Crystal & System & Functional & Remark & Stable charge across the gap of amorphous InGaZnO4 [e] \\
\hline
oxygen-vacancy–hydrogen complex near the amorphous SiO2/amorphous InGaZnO4 interface (model no. 2) & d_int = 3.2 Å (in a-InGaZnO4, from interface #1) & r²SCAN & one site in one model; shallow levels aren't counted; the passivant doesn't stay bonded at the defect; includes a wider rearrangement of the stack & 3 \\